{"compound": "Ti5Pt3Ni2Ge5", "space_group": "C2", "system": "neutral Ge vacancy (site 3 of 3), 30-atom cell, from the pure elements", "method": "GGA-PBEsol", "E_form [eV]": 4.61}
{"compound": "PdPtTi2Ge2", "space_group": "Pm", "system": "neutral Pd-on-Pt antisite defect (Pd_{Pt}) (site 3 of 4), vs. pure elements, 48 atoms/cell", "method": "BLYP", "remark": "doubtful: it includes the strain energy of another functional's geometry", "E_form [eV]": 0.75}
{"compound": "Cu8AgNiPt2", "space_group": "P2/m", "system": "neutral Cu-on-Pt antisite defect (Cu_{Pt}), vs. pure elements, 24 atoms/cell", "method": "r²SCAN", "E_form [eV]": 0.47}
{"compound": "Pd3Se4", "space_group": "R-3m", "system": "neutral missing Se atom (v_{Se}) (site 2 of 2), 28-atom host supercell, Pd-rich regime", "method": "r2SCAN+rVV10", "E_form [eV]": 0.76}
{"compound": "Ga9NAs8", "space_group": "P31m", "system": "neutral missing As atom (v_{As}) (site 1 of 3), vs. pure elements, 36 atoms/cell", "method": "LDA", "remark": "doubtful: it includes the strain energy of another functional's geometry", "E_form [eV]": 2.95}
{"compound": "Ni7TaAs2", "space_group": "I4/mmm", "system": "neutral Ta-on-Ni antisite defect (Ta_{Ni}) (12-fold site), vs. pure elements, 50 atoms/cell", "method": "vdW-DF2", "remark": "doubtful: it includes the strain energy of another functional's geometry", "E_form [eV]": 2.01}
{"compound": "In2Al", "space_group": "Fddd", "system": "neutral Al interstitial, 36-atom cell, In-rich", "method": "r²SCAN", "remark": "doubtful", "E_form [eV]": 0.07}
{"compound": "Al3NiPtCoZr3", "space_group": "P3", "system": "neutral Co interstitial (Co_{i}), vs. pure elements, 27 atoms/cell", "method": "optB88-vdW", "remark": "doubtful: it includes the strain energy of another functional's geometry", "E_form [eV]": 2.27}
{"compound": "InGa5As4Sb2", "space_group": "P3m1", "system": "neutral Ga vacancy (site 2 of 5), 36-atom cell, from the pure elements", "method": "r²SCAN", "remark": "doubtful", "E_form [eV]": 2.22}
{"compound": "cobalt cyanamide", "space_group": "P63/mmc", "system": "neutral N-on-C antisite defect (N_{C}), vs. pure elements, 32 atoms/cell", "method": "r²SCAN", "E_form [eV]": 1.40}
{"compound": "AuSe6Br2", "space_group": "P-1", "system": "neutral Au interstitial (Au_{i}), vs. pure elements, 27 atoms/cell", "method": "SevenNet-0 (machine-learned potential)", "remark": "doubtful: it includes the strain energy of another functional's geometry", "E_form [eV]": 0.65}
{"compound": "Ga4Co2Hf3", "space_group": "P3", "system": "neutral missing Co atom (v_{Co}) (next to 6 Ga and 3 Hf), vs. pure elements, 27 atoms/cell", "method": "GGA-PBEsol", "E_form [eV]": 1.62}
{"compound": "TaW3S2Se6", "space_group": "Pm", "system": "neutral Se-on-W antisite (site 2 of 3), 24-atom cell, from the pure elements", "method": "r2SCAN+rVV10", "E_form [eV]": 3.89}
{"compound": "In6P2As3Sb", "space_group": "P3m1", "system": "neutral Sb-on-In antisite (site 3 of 6), 36-atom cell, from the pure elements", "method": "MACE-MPA-0 (machine-learned potential)", "E_form [eV]": 0.10}
{"compound": "LaGeI", "space_group": "P-3m1", "system": "neutral Ge interstitial (Ge_{i}), vs. pure elements, 24 atoms/cell", "method": "LDA", "remark": "doubtful: it includes the strain energy of another functional's geometry", "E_form [eV]": 2.09}
{"compound": "RbBe4As3", "space_group": "P4/mmm", "system": "neutral As vacancy (8-fold site), 64-atom cell, from the pure elements", "method": "r2SCAN+D3(BJ)-ATM", "remark": "doubtful", "E_form [eV]": 3.23}